Within BEEF-vdW, a neutral Hf vacancy (site 2 of 2) in Hf3ZrO8 (C2/m) (36-atom cell) is found to have a total spin magnetic moment of the cell of 4 μB and a largest local magnetic moment (spin contribution) of 0.685 μB.
Within r2SCAN+SOC, the (001) surface of AmI2 (P21/c) (7.6 Å film) is found to have a net spin moment of 2.29 Bohr magnetons per atom.
Within r²SCAN, the point defect Vac_{B}⁰ (next to 2 B, 1 Co and 7 Fe) in iron cobalt boride Fe₅Co₃B₄ (Cm) (supercell of 36 atoms) is found to have an electronic density of states near the Fermi level (within about 0.4 eV) of 0.553 states/eV per atom, a degree of spin polarisation around EF of -48.77 %, a total spin magnetic moment of the cell of 48.31 μB and a largest local magnetic moment (spin contribution) of 2.769 μB.
The (1 0 0) surface of SrRhGa intermetallic (P4/nmm) (13.1 Å thick film) was studied in r²SCAN, where its vacuum work function equals 2.93 eV.
The (0 1 0) surface of Rb₂WF₄Cl₂ (C2/m) (9.2 Å thick film) was studied in r²SCAN, where its surface formation energy equals 0.32 J m⁻².
Within MS-B86bl, Sn substituting for V in LiVSe2 (R3m) (1 in 7) (remark: doubtful: it includes the strain energy of another functional's geometry) is found to have a ΔE_sub of 1.10 eV.
CsTlCu2Cl4 (I222) was studied in HSE, where its calculated minimum direct band gap equals 4.345 eV.
Within optB88-vdW, Y2Ir3Zn (R-3m) is found to have an electronic density of states near the Fermi level (within about 0.4 eV) of 0.698 states/eV per atom.
Within r2SCAN+D3(BJ), a 2D slab of Hf₃S₃Se₂Te (R3) (2-layer) is found to have a CBM depth below vacuum of 4.89 eV.
The (1 1 0) surface of Cs₃Te₂Se₂ (P-1) (8.8 Å thick film) was studied in HSE, where its calculated band gap Eg equals 1.47 eV.
Within SG4, the magnesium zinc sulfide MgZnS₂ (Cm) (remark: doubtful: it includes the strain energy of another functional's geometry) is found to have a heat of formation of -1.01 eV/atom.
Within MGGAC, the (0 1 0) surface of tungsten vanadium oxide WVO₄ (Pbcn) (16.6 Å thick film) (remark: not the ground state) is found to have a largest local magnetic moment (spin contribution) of 2.518 μB.
The (1 0 0) surface of lanthanum ruthenium iron phosphide LaRuFeP₂ (I-4m2) (3.9 Å thick film) was studied in GGA-PBEsol, where its degree of spin polarisation around EF equals -26.09 % and its largest local magnetic moment (spin contribution) equals 1.325 μB.
Within HSE, the point defect Hᵢ⁰ in potassium thorium tin selenide K₂ThSnSe₄ (P2/m) (supercell size: 32 atoms, reference: pure elements) (remark: doubtful: it includes the strain energy of another functional's geometry) is found to have a ΔEf of 1.89 eV.
The (11-20) surface of CaSn₂ intermetallic (R-3m) (11.1 Å thick film) was studied in MS0, where its electronic density of states near the Fermi level (within about 0.2 eV) equals 0.667 states/eV per atom.
Within rev-vdW-DF2, HfTiSnS6 (P1) (remark: doubtful) is found to have a hole eff. mass (directional harmonic avg.) of 0.868 mₑ.
Within r2SCAN+SOC, the point defect Bi_{Se} (next to 3 Zr) in ZrPtSe₂Te₂ (P3m1) (1 out of 8) (remark: doubtful: it includes the strain energy of another functional's geometry) is found to have a ΔE_sub of 2.35 eV.
Br substituting for S (next to 3 Sn) in HfSn3S6Se2 (C2/m) (1 in 12) was studied in r²SCAN, where its length of lattice vector a equals 12.95 Å, its length of lattice vector b equals 7.594 Å, its unit-cell parameter c equals 7.406 Å, its average bond length at the dopant site (3 nearest neighbors) equals 2.899 Å and its relative variation of the volume per atom equals 1.969 %.
The (10-10) surface of ScNi₃Ga₂ intermetallic (P6₃/mmc) (3.5 Å thick film) was studied in r2SCAN+rVV10, where its electronic density of states near the Fermi level (within about 0.2 eV) equals 0.693 states/eV per atom.
Within HSE, the (1 1 0) surface of RuPtNi₂Al₄ intermetallic (P4mm) (10.6 Å thick film) is found to have a calculated band gap Eg of 0.00 eV.
Within r²SCAN, Sb substituting for Ge in Au3Cu2Ge (P4/mmm) (1 in 4) (remark: doubtful) is found to have a ΔE_sub of 0.04 eV.
The (10-10) surface of Au₃CuIn₂Sn₆ intermetallic (P-3m1) (7.6 Å thick film) was studied in r²SCAN, where its surface formation energy equals 0.51 J m⁻².
Within PBEsol+SOC, the (10-10) surface of La₂Fe₃ intermetallic (P-3m1) (3.5 Å thick film) is found to have an electronic density of states near the Fermi level (within about 0.2 eV) of 0.737 states/eV per atom, a largest local magnetic moment (spin contribution) of 2.216 μB and a max. abs. orbital moment on a single atom of 0.062 μB.
A sheet of SbAsO3 (P21/c) (1 layer) was studied in r2SCAN+D3(BJ), where its CBM depth below vacuum equals 1.73 eV.